{"compound": "ScGaTeO6", "space_group": "P-31c", "method": "r²SCAN", "dE_g/dP [meV/GPa]": 29.5, "calculated bandgap volume deformation potential αV [eV]": -5.11, "calculated direct-gap volume deformation potential aV [eV]": -5.51, "bulk modulus [GPa]": 173}
{"compound": "Cs2Rb3IO6", "space_group": "C2/m", "method": "r²SCAN", "dE_g/dP [meV/GPa]": 135, "calculated bandgap volume deformation potential αV [eV]": -5.20, "calculated direct-gap volume deformation potential aV [eV]": -4.94, "bulk modulus [GPa]": 38.5}
{"compound": "Ag4MnGe2S7", "space_group": "Cc", "method": "r²SCAN", "dE_g/dP [meV/GPa]": 53.0, "calculated bandgap volume deformation potential αV [eV]": -2.90, "calculated direct-gap volume deformation potential aV [eV]": -2.90, "relative change in magnetic moment per unit volumetric strain, (dM/M)/(dV/V)": 0.04, "bulk modulus [GPa]": 54.7}
{"compound": "Sr2ZnBiAs", "space_group": "P21/m", "method": "r2SCAN+rVV10", "dE_g/dP [meV/GPa]": 65.9, "calculated bandgap volume deformation potential αV [eV]": -2.14, "calculated direct-gap volume deformation potential aV [eV]": -2.14, "bulk modulus [GPa]": 32.5}
{"compound": "Rb3MnF7", "space_group": "P4/mbm", "method": "r2SCAN+U", "dE_g/dP [meV/GPa]": 5.0, "calculated bandgap volume deformation potential αV [eV]": -0.15, "calculated direct-gap volume deformation potential aV [eV]": -0.26, "relative change in magnetic moment per unit volumetric strain, (dM/M)/(dV/V)": 0.04, "bulk modulus [GPa]": 30.1}
{"compound": "BaIn2TiF8", "space_group": "P2/m", "method": "r2SCAN+U", "dE_g/dP [meV/GPa]": -131, "calculated bandgap volume deformation potential αV [eV]": 3.68, "calculated direct-gap volume deformation potential aV [eV]": 2.95, "bulk modulus [GPa]": 28.0}
{"compound": "Na2CaP2O7", "space_group": "P-1", "method": "r²SCAN", "dE_g/dP [meV/GPa]": 93.7, "calculated bandgap volume deformation potential αV [eV]": -4.61, "calculated direct-gap volume deformation potential aV [eV]": -4.56, "bulk modulus [GPa]": 49.2}
{"compound": "SnCl4·2H2O", "space_group": "Pbcn", "method": "r2SCAN+rVV10", "dE_g/dP [meV/GPa]": -221, "calculated bandgap volume deformation potential αV [eV]": 2.69, "calculated direct-gap volume deformation potential aV [eV]": 2.69, "bulk modulus [GPa]": 12.2}
{"compound": "ScTiRuO6", "space_group": "P-31c", "method": "r²SCAN", "dE_g/dP [meV/GPa]": -3.9, "calculated bandgap volume deformation potential αV [eV]": 0.70, "calculated direct-gap volume deformation potential aV [eV]": 0.66, "relative change in magnetic moment per unit volumetric strain, (dM/M)/(dV/V)": 0.13, "bulk modulus [GPa]": 181}
{"compound": "Hf2Pt2InSb", "space_group": "I-42d", "method": "r²SCAN", "dE_g/dP [meV/GPa]": 9.7, "calculated bandgap volume deformation potential αV [eV]": -1.44, "calculated direct-gap volume deformation potential aV [eV]": -1.44, "bulk modulus [GPa]": 149}
{"compound": "Rb2S2O3·H2O", "space_group": "C2/m", "method": "r²SCAN", "dE_g/dP [meV/GPa]": 168, "calculated bandgap volume deformation potential αV [eV]": -3.10, "calculated direct-gap volume deformation potential aV [eV]": -3.26, "bulk modulus [GPa]": 18.4}
{"compound": "KEuCr2O8", "space_group": "C2/m", "method": "r²SCAN", "dE_g/dP [meV/GPa]": 14.5, "calculated bandgap volume deformation potential αV [eV]": -0.22, "calculated direct-gap volume deformation potential aV [eV]": -0.51, "relative change in magnetic moment per unit volumetric strain, (dM/M)/(dV/V)": -0.01, "bulk modulus [GPa]": 15.3}